optB88-vdW run on Ta2Sn2S7Se (P3m1), +1.5% axial strain in the [11-20] direction finished: average DOS within approximately ±0.4 eV of the Fermi level = 0.329 states/eV per atom